Within rev-vdW-DF2, an ordered monolayer of the carboxylic acid C12H22O2 (R-COOH → RCOO* + H*, R = undec-10-enyl, H* on a surface anion) on α-Al$_{2}$O$_{3}$ (surface orientation (0001), no adsorbates) (remark: not checked against measurements; a small difference, which magnifies errors) is found to have a differential reaction energy per molecule from 2.56 to 3.41 molecules/nm² (negative = favorable) of -3.4 eV and a differential reaction energy per molecule from 3.41 to 5.11 molecules/nm² (negative = favorable) of -2.7 eV.
An ordered monolayer of the thiol C7H8S (R-SH → RS* + ½ H2, R = benzyl) on pristine W(110) was studied in rev-vdW-DF2 (remark: not checked against measurements; a small difference, which magnifies errors), where its differential reaction energy per molecule from 3.54 to 4.04 molecules/nm² (negative = favorable) equals -2.4 eV and its differential reaction energy per molecule from 4.04 to 4.72 molecules/nm² (negative = favorable) equals -2.5 eV.
An ordered monolayer of the thiol C12H26S (R-SH → RS* + H*, R = dodecyl, H* on a surface anion) on bare rutile TiO2(110) was studied in r²SCAN+rVV10 on rev-vdW-DF2 geometries (remark: not checked against measurements; sensitive to the slab's thickness; a small difference, which magnifies errors; at one density or more, not every molecule is bonded to the surface; at one density or more, protons moved, so the layer isn't quite the equation's product), where its differential reaction energy per molecule from 3.49 to 5.23 molecules/nm² (negative = favorable) equals -1.0 eV.
Within optB88-vdW on rev-vdW-DF2 geometries, an ordered monolayer of the phosphonic acid C11H25O3P (R-PO(OH)2 → RPO3H* + ½ H2, R = undecyl) on pristine Cu(100) (remark: not checked against measurements; a small difference, which magnifies errors; at one density or more, a proton has passed between the heads, so the equation gives their average form) is found to have a differential reaction energy per molecule from 4.51 to 5.26 molecules/nm² (negative = favorable) of -2.9 eV.
Within rev-vdW-DF2, an ordered monolayer of the thiol C2H6S (R-SH → RS* + ½ H2, R = ethyl) on uncoated TiN(100) substrate (remark: not checked against measurements; a small difference, which magnifies errors) is found to have a differential reaction energy per molecule from 3.20 to 3.74 molecules/nm² (negative = favorable) of -1.2 eV and a differential reaction energy per molecule from 3.74 to 4.48 molecules/nm² (negative = favorable) of -1.3 eV.
An inhibitor layer of 2,2,6,6-tetramethyl-3,5-heptanedione (enol) (bound by Hthd + OH* → C11H19O2* + H2O) on a-SiO$_{2}$ with a surface OH coverage of 4.1 per nm² (1.45 nm² supercell) was studied in HSE06-D3(BJ)//r²SCAN+rVV10 (remark: r2SCAN+rVV10 missed its lab check on layers' densities and losses; one patch of a glass that a learned potential made; the full layer is unfavourable at 200 °C and 100 Pa; the slab has a lower form), where its differential adsorption reaction energy per molecule, 0.7 → 1.4 molecules/nm² (negative = exothermic) equals 0.16 eV and its differential adsorption reaction energy per molecule, 1.4 → 2.1 molecules/nm² (negative = exothermic) equals 1.47 eV.
Within optB88-vdW//r²SCAN+rVV10, an inhibitor layer of 1-hexene (bound by BuCHCH2 → C6H11* + ½ H2) on bare Ru(0001) (1.57 nm² cell) (remark: r2SCAN+rVV10 missed its lab check on layers' densities and losses) is found to have a differential adsorption reaction energy per molecule, 0 → 0.6 molecules/nm² (negative = exothermic) of -1.45 eV, a differential adsorption reaction energy per molecule, 0.6 → 1.3 molecules/nm² (negative = exothermic) of -1.45 eV, a differential adsorption reaction energy per molecule, 1.3 → 1.9 molecules/nm² (negative = exothermic) of -1.49 eV, a differential adsorption reaction energy per molecule, 1.9 → 2.5 molecules/nm² (negative = exothermic) of -1.27 eV, a differential adsorption reaction energy per molecule, 2.5 → 3.2 molecules/nm² (negative = exothermic) of -0.69 eV and a differential adsorption reaction energy per molecule, 3.2 → 3.8 molecules/nm² (negative = exothermic) of -1.35 eV.
An inhibitor layer of pentanenitrile (bound by BuCN + H* → C5H10N*) on a-HfO$_{2}$ with a surface OH coverage of 6.7 per nm² (1.19 nm² supercell) was studied in rev-vdW-DF2//r²SCAN+rVV10 (remark: r2SCAN+rVV10 missed its lab check on layers' densities and losses; one patch of a glass that a learned potential made; this layer may not form), where its differential adsorption reaction energy per molecule, 0 → 0.8 molecules/nm² (negative = exothermic) equals -1.19 eV, its differential adsorption reaction energy per molecule, 0.8 → 1.7 molecules/nm² (negative = exothermic) equals -1.43 eV, its differential adsorption reaction energy per molecule, 1.7 → 2.5 molecules/nm² (negative = exothermic) equals -1.16 eV, its differential adsorption reaction energy per molecule, 2.5 → 3.3 molecules/nm² (negative = exothermic) equals -1.16 eV and its differential adsorption reaction energy per molecule, 3.3 → 4.2 molecules/nm² (negative = exothermic) equals -0.72 eV.
An inhibitor layer of butylphosphonic acid (bound by BuPO3H2 + OH* → PC4H10O3* + H2O) on Cu$_{2}$O(100) surface bearing 5.6 bridging OH groups per nm², representing the native oxide of copper (1.43 nm² supercell) was studied in optB88-vdW//r²SCAN+rVV10 (remark: r2SCAN+rVV10 missed its lab check on layers' densities and losses), where its differential adsorption reaction energy per molecule, 0 → 0.7 molecules/nm² (negative = exothermic) equals -0.97 eV, its differential adsorption reaction energy per molecule, 0.7 → 1.4 molecules/nm² (negative = exothermic) equals -1.55 eV, its differential adsorption reaction energy per molecule, 1.4 → 2.1 molecules/nm² (negative = exothermic) equals -1.13 eV, its differential adsorption reaction energy per molecule, 2.1 → 2.8 molecules/nm² (negative = exothermic) equals -1.56 eV, its differential adsorption reaction energy per molecule, 2.8 → 3.5 molecules/nm² (negative = exothermic) equals -1.49 eV and its differential adsorption reaction energy per molecule, 3.5 → 4.2 molecules/nm² (negative = exothermic) equals -1.48 eV.
An ordered monolayer of the phosphonic acid C12H24F3O3P (R-PO(OH)2 → RPO3H* + ½ H2, R = 12,12,12-trifluorododecyl) on pristine Mo(110) was studied in BEEF-vdW on rev-vdW-DF2 geometries (remark: not checked against measurements; a small difference, which magnifies errors), where its differential reaction energy per molecule from 3.58 to 4.09 molecules/nm² (negative = favorable) equals -1.7 eV and its differential reaction energy per molecule from 4.09 to 4.77 molecules/nm² (negative = favorable) equals -3.6 eV.
Within r²SCAN+rVV10, an inhibitor layer of butanethiol (bound by BuSH + Cl* → C4H9S* + HCl) on Si(100)-(2×1), with one Cl on each dimer atom (1.18 nm² cell) (remark: this method missed its lab check on layers' densities and losses; this layer may not form) is found to have a differential adsorption reaction energy per molecule, 5.1 → 5.9 molecules/nm² (negative = exothermic) of 0.45 eV.